First-principles data

[CoF4(OH)(H2O)]²⁻(aq), octahedral, singlet; ωB97M-V/SMD//B3LYP-D4 with no outer waters; intrinsic atomic orbital charge on Co 1.58 e; mean intrinsic atomic orbital charge per F ligand -0.76 e; intrinsic atomic orbital charge on the hydroxide ligand -0.64 e; intrinsic atomic orbital charge on the water ligand 0.11 e; intrinsic atomic orbital charge on the most positive H 0.426 e